| compound | case | method | remark | result |
|---|---|---|---|---|
| additional O atom in a-Ni₅₅W₄₅ | in one cell, at the highest saddle of the easiest endless path, with nearby atoms Ni 1.85, W 2.04, W 2.05, W 2.07, Ni 2.14, W 2.49 Å away, without zero-point energy | DFT (r2SCAN) | not checked against measurements; for H in metallic glasses such barriers are mostly above the measured ones; a learned potential made the glass | activation energy of permeation (per atom, from triplet O2 gas) -0.38 eV |
| additional Cl atom in a-Ru₇₂B₂₈ | mean across simulation boxes, uncorrected for zero-point motion | PBEsol on rescaled r²SCAN geometries | not checked against measurements; one hop may have a higher saddle; leaves out a cell with no converged saddle; for H in metallic glasses such barriers are mostly above the measured ones; a learned potential made the glass | activation energy of permeation (per atom, from Cl2 gas) 4.22 eV |
| additional O atom in a-TaB₂ | single periodic cell, highest barrier point of the easiest cell-spanning diffusion path, surrounded by B at 1.40 Å, Ta at 1.99 Å, Ta at 2.03 Å, static energies without ZPE | DFT (r2SCAN) | not checked against measurements; an unconverged hop may be higher; for H in metallic glasses such barriers are mostly above the measured ones; a learned potential made the glass | activation energy of permeation (per atom, from triplet O2 gas) 0.09 eV; activation energy of diffusion 2.61 eV |
| an extra F atom in amorphous Ti42C17N41 | in one cell, at the highest saddle of the easiest endless path, with nearby atoms Ti 1.97, Ti 2.23, N 2.37 Å away, without zero-point energy | PBEsol on rescaled r²SCAN geometries | not checked against measurements; for H in metallic glasses such barriers are mostly above the measured ones; a learned potential made the glass | activation energy of permeation (per atom, from F2 gas) -1.44 eV; activation energy of diffusion 2.74 eV |
| additional N atom in a-Ru₃₇Ta₃₇N₂₆ | mean across simulation boxes, uncorrected for zero-point motion | DFT (r2SCAN) | not checked against measurements; exchange with the host's own atoms wasn't searched, and may be easier; for H in metallic glasses such barriers are mostly above the measured ones; a learned potential made the glass | activation energy of permeation (per atom, from N2 gas) 0.92 eV; activation energy of diffusion 2.19 eV |
| additional O atom in a-Ru₅₀Ti₅₀ | mean across simulation boxes, uncorrected for zero-point motion | RPBE on rescaled r²SCAN geometries | not checked against measurements; for H in metallic glasses such barriers are mostly above the measured ones; a learned potential made the glass | activation energy of permeation (per atom, from triplet O2 gas) -1.99 eV; activation energy of diffusion 1.70 eV |
| additional C atom in a-Ru₇₀Ta₃₀ | in one cell, at the highest saddle of the easiest endless path, with nearby atoms Ru 1.97, Ru 2.05, Ru 2.08, Ta 2.13, Ru 2.15, Ru 2.36 Å away, without zero-point energy | DFT (r2SCAN) | not checked against measurements; for H in metallic glasses such barriers are mostly above the measured ones; a learned potential made the glass | activation energy of permeation (per atom, from diamond) 1.22 eV; activation energy of diffusion 1.13 eV |
| additional C atom in a-W₂C | mean across simulation boxes, uncorrected for zero-point motion | PBEsol on rescaled r²SCAN geometries | not checked against measurements; an unconverged hop may be higher; exchange with the host's own atoms wasn't searched, and may be easier; for H in metallic glasses such barriers are mostly above the measured ones; a learned potential made the glass | activation energy of permeation (per atom, from diamond) 2.31 eV; activation energy of diffusion 2.49 eV |
| additional Cl atom in a-Ir₄₅Ta₅₅ | in one cell, at the highest saddle of the easiest endless path, with nearby atoms Ta 2.35, Ir 2.38, Ta 2.38, Ta 2.39, Ir 2.50, Ta 2.91 Å away, without zero-point energy | DFT (r2SCAN) | not checked against measurements; for H in metallic glasses such barriers are mostly above the measured ones; a learned potential made the glass | activation energy of permeation (per atom, from Cl2 gas) 2.97 eV |
| an extra Cl atom in amorphous Ta50Si20N30 | in one cell, at the highest saddle of the easiest endless path, with nearby atoms Si 2.26, Ta 2.39, Ta 2.45, Si 2.46, Ta 2.47, Ta 2.65 Å away, without zero-point energy | RPBE on rescaled r²SCAN geometries | not checked against measurements; a lower path may have been missed; for H in metallic glasses such barriers are mostly above the measured ones; a learned potential made the glass | activation energy of permeation (per atom, from Cl2 gas) 4.90 eV |
| additional Br atom in a-TaN | in one cell, at the highest saddle of the easiest endless path, with nearby atoms Ta 2.44, Ta 2.52, Ta 2.57, N 2.63, N 2.63, N 2.67, N 2.73, N 2.74, Ta 2.93, Ta 3.04 Å away, without zero-point energy | RPBE on rescaled r²SCAN geometries | not checked against measurements; for H in metallic glasses such barriers are mostly above the measured ones; a learned potential made the glass | activation energy of permeation (per atom, from Br2 gas) 5.05 eV |
| additional N atom in a-Mo₂C | in one cell, at the highest saddle of the easiest endless path, with nearby atoms Mo 1.95, Mo 1.96, Mo 2.03, Mo 2.17 Å away, without zero-point energy | PBEsol on rescaled r²SCAN geometries | not checked against measurements; for H in metallic glasses such barriers are mostly above the measured ones; a learned potential made the glass | activation energy of permeation (per atom, from N2 gas) 0.94 eV; activation energy of diffusion 2.34 eV |
| additional F atom in a-Hf₄₁Si₁₁N₄₈ | in one cell, at the highest saddle of the easiest endless path, with nearby atoms Si 1.79, Hf 2.09, N 2.66 Å away, without zero-point energy | DFT (r2SCAN) | not checked against measurements; for H in metallic glasses such barriers are mostly above the measured ones; a learned potential made the glass | activation energy of permeation (per atom, from F2 gas) -2.41 eV; activation energy of diffusion 3.64 eV |
| additional Cl atom in a-W₄N | in one cell, at the highest saddle of the easiest endless path, with nearby atoms W 2.25, W 2.28, W 2.40, W 2.47 Å away, without zero-point energy | PBEsol on rescaled r²SCAN geometries | not checked against measurements; for H in metallic glasses such barriers are mostly above the measured ones; a learned potential made the glass | activation energy of permeation (per atom, from Cl2 gas) 4.08 eV |
| additional N atom in a-Ir₄₅Ta₅₅ | in one cell, at the highest saddle of the easiest endless path, with nearby atoms Ta 2.02, Ta 2.07, Ir 2.19, Ir 2.20, Ta 2.58 Å away, without zero-point energy | RPBE on rescaled r²SCAN geometries | not checked against measurements; for H in metallic glasses such barriers are mostly above the measured ones; a learned potential made the glass | activation energy of permeation (per atom, from N2 gas) 0.56 eV; activation energy of diffusion 2.10 eV |
| additional O atom in a-TiB₂ | single-cell result, rate-determining transition state of the easiest path percolating through the periodic cell, local environment B 1.36, Ti 1.90, Ti 2.04, Ti 2.40 Å, without zero-point energy | DFT (r2SCAN) | not checked against measurements; for H in metallic glasses such barriers are mostly above the measured ones; a learned potential made the glass | activation energy of permeation (per atom, from triplet O2 gas) -0.65 eV; activation energy of diffusion 2.97 eV |
| additional Ar atom in a-Ti₃₅Al₁₅N₅₀ | in one cell, at the highest saddle of the easiest endless path, with nearby atoms Ti 2.20, Al 2.32, Ti 2.33, N 2.41 Å away, without zero-point energy | PBEsol on rescaled r²SCAN geometries | not checked against measurements; for H in metallic glasses such barriers are mostly above the measured ones; a learned potential made the glass | activation energy of permeation (per atom, from Ar gas) 7.21 eV |
| additional N atom in a-W₃₆Si₁₄N₅₀ | mean across simulation boxes, uncorrected for zero-point motion | PBEsol on rescaled r²SCAN geometries | not checked against measurements; an unconverged hop may be higher; one hop may have a higher saddle; leaves out a cell with no converged saddle; exchange with the host's own atoms wasn't searched, and may be easier; for H in metallic glasses such barriers are mostly above the measured ones; a learned potential made the glass | activation energy of permeation (per atom, from N2 gas) 1.75 eV; activation energy of diffusion 3.40 eV |
| additional N atom in a-W₂C | in one cell, at the highest saddle of the easiest endless path, with nearby atoms W 2.04, W 2.05, W 2.07, W 2.32, W 2.37, W 2.56 Å away, without zero-point energy | PBEsol on rescaled r²SCAN geometries | not checked against measurements; for H in metallic glasses such barriers are mostly above the measured ones; a learned potential made the glass | activation energy of permeation (per atom, from N2 gas) 1.33 eV |
| additional Cl atom in a-Ta₄N | in one cell, at the highest saddle of the easiest endless path, with nearby atoms Ta 2.26, Ta 2.26, Ta 2.40, Ta 2.44 Å away, without zero-point energy | PBEsol on rescaled r²SCAN geometries | not checked against measurements; for H in metallic glasses such barriers are mostly above the measured ones; a learned potential made the glass | activation energy of permeation (per atom, from Cl2 gas) 1.76 eV |
| an extra O atom in amorphous W39Si23N38 | in one cell, at the highest saddle of the easiest endless path, with nearby atoms Si 1.70, Si 1.81, N 2.34 Å away, without zero-point energy | PBEsol on rescaled r²SCAN geometries | not checked against measurements; for H in metallic glasses such barriers are mostly above the measured ones; a learned potential made the glass | activation energy of permeation (per atom, from triplet O2 gas) -0.76 eV |
| an extra O atom in amorphous NbN | in one cell, at the highest saddle of the easiest endless path, with nearby atoms Nb 1.97, Nb 2.06, Nb 2.10, Nb 2.35 Å away, without zero-point energy | PBEsol on rescaled r²SCAN geometries | not checked against measurements; for H in metallic glasses such barriers are mostly above the measured ones; a learned potential made the glass | activation energy of permeation (per atom, from triplet O2 gas) -0.89 eV |
| additional O atom in a-Cu₅₀Ta₅₀ | mean across simulation boxes, uncorrected for zero-point motion | PBEsol on rescaled r²SCAN geometries | not checked against measurements; for H in metallic glasses such barriers are mostly above the measured ones; a learned potential made the glass | activation energy of permeation (per atom, from triplet O2 gas) -2.22 eV |
| additional H atom in a-W₆₄B₂₀N₁₆ | one structural model, bottleneck (highest saddle) of the easiest percolating pathway, distances to W: 1.79, 1.81, 1.83 Å, zero-point energy neglected | RPBE on rescaled r²SCAN geometries | not checked against measurements; for H in metallic glasses such barriers are mostly above the measured ones; a learned potential made the glass | activation energy of permeation (per atom, from H2 gas) 0.91 eV; activation energy of diffusion 0.76 eV |